DFT results

formula & symmetry & case & functional & remark & result \\
\hline
LiCu3TiTe4 & P-43m & neutral Cu-site vacancy (V_Cu), relative to the pure elements, supercell of 36 atoms & DFT (PBEsol) & doubtful & energy of formation 0.77 eV \\
Cu3Zn & C2/m & neutral Cu-on-Zn antisite (Cu_Zn), supercell size: 32 atoms, chemical potential limit: Zn-rich & PET-MAD-S 1.6 (machine-learned potential) & - & energy of formation 0.51 eV \\
Sc3HfSn2C2 & P3m1 & (11-20) surface, 6.7 Å film & hybrid DFT (HSE06) & - & calculated VBM–CBM gap 0.00 eV \\
NaFeSO4F & P-1 & H substituting for O (site 4 of 4), 1 in 16 & HISS & - & calculated energy gap between occupied and unoccupied states 3.257 eV; total spin moment per cell 1 Bohr magnetons; largest atomic spin magnetic moment 3.560 Bohr magnetons \\
Nb6Co2BiSb & Pm & - & mBEEF & doubtful: it includes the strain energy of another functional's geometry & mixing enthalpy with respect to P21/m Nb3CoBi and P21/m Nb3CoSb 2.650 meV atom⁻¹ \\
Y2HfZrN4 & P2/m & neutral Zr-on-Hf antisite (Zr_Hf), relative to the pure elements, supercell of 32 atoms & DFT (PBEsol) & - & energy of formation 0.00 eV \\
CuGe2P3 & Cc & - & PET-OMAD-S (machine-learned potential) & - & ΔEf -0.11 eV/atom \\
ZrSnS4 & - & 2D slab & DFT (r2SCAN) & - & electron affinity 5.30 eV \\
Ti3CrCN3 & R3m & neutral N-on-C antisite (N_C), relative to the pure elements, supercell of 32 atoms & BEEF-vdW & doubtful: it includes the strain energy of another functional's geometry & energy of formation -1.58 eV \\
Ca2YPt9 & C2/m & Hf on the Ca site (Hf_Ca), substitution level 1/6 & optB88-vdW & doubtful: it includes the strain energy of another functional's geometry & energy of substitution 0.89 eV \\
α-Li2O & - & Re on the Li site (Re_Li), 2.5% Re doping & AM05 & - & calculated energy gap between occupied and unoccupied states 0.043 eV \\
Y5Bi4Te & I4/m & neutral Te-on-Y antisite (next to 4 Bi and 2 Te), 30-atom cell & hybrid DFT (HSE06) & doubtful & electronic density of states near the Fermi level (within about 0.4 eV) 0.199 states/eV per atom \\
V5Sb4(110) surface & I4/m & 6.9 Å thick layer & optPBE-vdW & - & electronic density of states near the Fermi level (within about 0.2 eV) 0.679 states/eV per atom \\
Zr3Ta2Ti3Si8 & Pm & - & r²SCAN+D3(BJ) & - & electronic density of states near the Fermi level (within about 0.4 eV) 0.441 states/eV per atom \\
Fe3Al4 & C2/m & Au on the Fe site (Au_Fe) (next to 8 Al and 4 Fe), 5.56% Au doping & DFT (PBEsol) & - & lattice constant a 10.05 Å; cell length b 7.531 Å; c-axis length 7.678 Å; avg. dopant–NN distance (12 neighbors) 2.657 Å; relative change in volume per atom 1.728 % \\
Cd5ZnS4Te2 & P3m1 & neutral S-site vacancy (V_S) (site 2 of 4), 36 atoms/cell & hybrid DFT (HSE06) & - & calculated maximum gap around the Fermi energy 0.688 eV; calculated energy gap between occupied and unoccupied states 0.688 eV \\